Computed values

Formula; Symmetry; Case; Functional; Result
In2Po5; No. 12; 2D sheet, 2 monolayers; TASK; ionization potential 4.7 eV
IrTe5; -; (010) film, about 8 Å thick; v2-sregTM; work function 4.8 eV